First-principles data

Compound, Case, Functional, Remark, Bader charge of the As atom in charge state +3 [e]
CdI2-type HfS2, As interstitial, r2SCAN+rVV10, the guest may have taken a host atom's site, 0.88